DFT results

HSE predicts that LiRhNiIn [F-43m] has a bulk modulus B0 of 126 GPa.